First-principles data

MgS(100) [Fm-3m] with a Cs2Se3(010) [Cmc2_1] overlayer
functional: r2SCAN+rVV10
W_sep: 0.339 J m⁻²
closest atomic contact across the interface: 2.86 Å
interfacial dipole energy: -1.92 eV

cubic OSc3Sn [#221]
functional: r2SCAN meta-GGA
bulk modulus B_0: 108 GPa

HfGeTe4(010) [Cmc2_1] with a HoRh(110) [Pm-3m] overlayer
functional: r2SCAN+rVV10
remark: this method failed a lab check: work of separation
W_sep: 1.35 J m⁻²

Sr2ZnN2(001) [I4/mmm]/InGaAs2(001) [P-4m2] [zincblende (100)] interface
functional: r2SCAN+rVV10 with HSE06 band edges
VBO (film − the substrate): 0.603 eV
CBO (film − the substrate): 1.67 eV

TeO3(01-12) [R-3c] with a Gd2Ti2O7(100) [Fd-3m] overlayer
functional: r2SCAN+rVV10
W_sep: 2.38 J m⁻²
closest atomic contact across the interface: 1.84 Å
interfacial dipole energy: -2.65 eV

MoTe2(0001) [P6_3/mmc] with a Sm2O2Te(101) [I4/mmm] overlayer
functional: r2SCAN+rVV10
W_sep: 0.474 J m⁻²
closest atomic contact across the interface: 3.32 Å
interfacial dipole energy: -1.03 eV

Pt(111) on BeO(11−20) (wurtzite structure)
functional: r2SCAN+rVV10
remark: this method failed a lab check: a work of adhesion's change between two substrates
W_sep: 0.850 J m⁻²
W_adh (upper limit 2 × metal surface energy): 0.846 J m⁻²
wetting angle θ: 127 degrees

InS(010) [Pnnm]/Ge(111) [Fd-3m] interface
functional: r2SCAN+rVV10 with HSE06 band edges
VBO (film − the substrate): -0.684 eV
CBO (film − the substrate): 0.533 eV

AgCl(110) [Fm-3m] with a LaAlO3(10-14) [R-3c] overlayer, lattice match 2
functional: r2SCAN+rVV10
W_sep: 1.16 J m⁻²
closest atomic contact across the interface: 2.16 Å
interfacial dipole energy: 0.361 eV

WN(10-12) [P-6m2]/Zn3P2(001) [P4_2/nmc] Schottky contact
functional: r2SCAN+rVV10 with HSE06 band edges
remark: this method failed a lab check: a barrier's change between two metals on one substrate
E_c − E_F at the interface: 1.00 eV
E_F − E_v at the interface: 0.172 eV

Ag(111)/HfO2(111) (baddeleyite type)
functional: r2SCAN+rVV10
remark: this method failed a lab check: a work of adhesion's change between two substrates
W_sep: 0.690 J m⁻²
W_adh (upper limit 2 × metal surface energy): 0.693 J m⁻²
wetting angle θ: 116 degrees

Ir dissolved in Cu at 750 K
functional: r2SCAN meta-GGA
Gibbs free energy of grain boundary segregation: -0.123 eV
E_seg at the most stable site: -0.261 eV
solute-induced volume change ΔV per solute atom: 3.79 Å3

In0.375Al0.4375Ga0.1875As/Al0.625Ga0.375As0.375Sb0.625 on InP(001)
functional: HSE06+SOC
CBO (second layer − the first layer): 0.577 eV
VBO (first layer − the second layer): -0.468 eV
calculated E_g(first layer): 1.28 eV
calculated E_g(second layer): 1.38 eV

orthorhombic HfRh2Si [#63]
functional: r2SCAN meta-GGA
shear modulus: 68 GPa
Young's modulus (Y): 184 GPa

ThSe(100) [Fm-3m] with a ZrSiSe(001) [P4/nmm] overlayer
functional: r2SCAN+rVV10
W_sep: 0.949 J m⁻²
closest atomic contact across the interface: 3.04 Å
Φ(film) − Φ(substrate): 2.36 eV

ZnTe(110) [F-43m]/AlP(110) [F-43m] interface
functional: r2SCAN+rVV10 with HSE06 band edges
VBO (film − the substrate): 0.883 eV
CBO (film − the substrate): 0.651 eV

BaTiO3(110) [P4mm] with a K2O(111) [Fm-3m] overlayer, lattice match 2
functional: r2SCAN+rVV10
W_sep: 0.358 J m⁻²
closest atomic contact across the interface: 2.65 Å
interfacial dipole energy: -1.48 eV

SrGeTeO6(0001) [P312]/BN(0001) [P6_3/mmc] interface
functional: r2SCAN+rVV10 with HSE06 band edges
VBO (film − the substrate): 1.08 eV
CBO (film − the substrate): 0.806 eV

VRh3(110) [Pm-3m]/Ca3SiO(001) [Pnma] Schottky contact
functional: r2SCAN+rVV10 with HSE06 band edges
remark: this method failed a lab check: a barrier's change between two metals on one substrate
E_c − E_F at the interface: 0.691 eV
E_F − E_v at the interface: -0.137 eV

V2O5(001) [P2_1/m] with a BeSe(111)B [F-43m] overlayer, lattice match 2
functional: r2SCAN+rVV10
W_sep: 0.891 J m⁻²
closest atomic contact across the interface: 1.55 Å
interfacial dipole energy: -1.04 eV

CdCN2(01-12) [R-3m]/CdS(10-10) [P6_3mc] interface
functional: r2SCAN+rVV10 with HSE06 band edges
VBO (film − the substrate): 0.251 eV
CBO (film − the substrate): 1.66 eV

Ge(100) [Fd-3m] with a MgAs4(101) [P4_12_12] overlayer, lattice match 2
functional: r2SCAN+rVV10
W_sep: 0.949 J m⁻²
closest atomic contact across the interface: 2.48 Å
interfacial dipole energy: -0.255 eV

tetragonal Ni9Si2Sn [#123]
functional: r2SCAN+rVV10
work of adhesion to Cu(111) (r2SCAN+rVV10): 3.70 J m⁻²
excess energy per unit area of the interface with copper (111) at the r²SCAN+rVV10 level: 0.32 J m⁻²
wetting ratio W_ad/2γ with Cu(111) (r²SCAN+rVV10): 0.994

AlAs0.375Sb0.625/AlSb on AlAs0.375Sb0.625(001)
functional: HSE06+SOC
CBO (second layer − the first layer): 0.0747 eV
VBO (first layer − the second layer): -0.326 eV
calculated E_g(first layer): 1.49 eV
calculated E_g(second layer): 1.24 eV